TiBr3_ad → TiBr2_ad + Br_ad on TiSi2(021) (C49 phase, Si termination, axes b > c > a)
functional: harmonic transition-state theory on optB88-vdW//rev-vdW-DF2
remark: the same calculation in rev-vdW-DF2 missed its lab check on barriers
log10 of the backward rate constant in s⁻¹ (300 °C, per site at unit coverages): 6.8

BH3* → BH2* + H* on Mo(110) precovered with 8.0 O/nm², surface cell area 1.12 nm²
functional: harmonic transition-state theory on RPBE//rev-vdW-DF2
log10 of the backward rate constant in s⁻¹ (300 °C, per site at unit coverages): 9.8

loss of one N atom from adsorbed CH3N to the surface, forming CH3* and N*, on Si-terminated MoSi2(112) in the tetragonal phase
functional: harmonic transition-state theory on rev-vdW-DF2
remark: this method missed its lab check on barriers; the surface itself rearranges
log10 of the backward rate constant in s⁻¹ (300 °C, per site at unit coverages): -10.0

the reaction AlHF* → AlF* + H* on Ru(0001)
functional: harmonic transition-state theory on RPBE//rev-vdW-DF2
log10 of the backward rate constant in s⁻¹ (300 °C, per site at unit coverages): 12.5